DFT results

- SrMg3In (P21/m): r²SCAN hyperbolic spectral bandwidth Δ(ħω) 0.00 eV, absorptive part ε2 of the interband dielectric function averaged from 800 to 2500 nm 36
- LaIrPtAl2 (P4/nmm): r²SCAN hyperbolic spectral bandwidth Δ(ħω) 0.00 eV, absorptive part ε2 of the interband dielectric function averaged from 800 to 2500 nm 33
- Rh4PdIn5 (P4/mmm): r²SCAN hyperbolic spectral bandwidth Δ(ħω) 0.00 eV, absorptive part ε2 of the interband dielectric function averaged from 800 to 2500 nm 27
- Ti7Co3 (P6_3mc): r²SCAN hyperbolic spectral bandwidth Δ(ħω) 0.00 eV, absorptive part ε2 of the interband dielectric function averaged from 800 to 2500 nm 55
- Sc5AuAl4 (P4/mmm): r²SCAN hyperbolic spectral bandwidth Δ(ħω) 0.00 eV, absorptive part ε2 of the interband dielectric function averaged from 800 to 2500 nm 30
- AgSe3 (I4/mmm): r²SCAN hyperbolic spectral bandwidth Δ(ħω) 1.09 eV, absorptive part ε2 of the interband dielectric function averaged from 800 to 2500 nm 27
- Zr2TiPd (P4/mmm): r²SCAN hyperbolic spectral bandwidth Δ(ħω) 0.00 eV, absorptive part ε2 of the interband dielectric function averaged from 800 to 2500 nm 48
- Zr2TiZn5 (I4/mmm): r²SCAN hyperbolic spectral bandwidth Δ(ħω) 0.00 eV, absorptive part ε2 of the interband dielectric function averaged from 800 to 2500 nm 34